Formula; Space group; Method; Computed TASK band gap indirectness (E_dir − Eg) [eV]
AlHSe; #131; TASK; 0.33